GGA-PBEsol predicts that anatase (TiO$_{2}$) (initial structure: C2/c) has an energy relative to anatase of 0.000 meV atom⁻¹.

RPBE gives stishovite (SiO2) (P42/mnm) (remark: doubtful: it includes the strain energy of another functional's geometry) an energy relative to anatase of -38.81 meV atom⁻¹.